Simulation summary

| Formula | Case | Functional | Result |
|---|---|---|---|
| polar Pca2₁ Hf0.5Zr0.5O2 containing Ca on 3.12% of cation sites together with compensating O-site vacancies on 1.56% of O sites | clamped to the polar phase's (111) plane at +3% biaxial strain, in its own lowest orientation, one quasi-random Zr16Hf15CaO63 cell | r2SCAN+rVV10 | mean net Bader charge of Ca 1.59 e; mean net Bader charge of Hf 2.73 e; mean net Bader charge of Zr 2.69 e; mean net Bader charge of O -1.36 e |
| Ca-doped m-ZrO2 (P21/c), 3.12 cat% Ca, with 1.56% compensating O vacancies | clamped to the polar phase's (001) plane at -1% biaxial strain, in its own lowest orientation, one quasi-random Zr31CaO63 cell | r2SCAN+rVV10 | mean net Bader charge of Ca 1.57 e; mean net Bader charge of Zr 2.67 e; mean net Bader charge of O -1.34 e |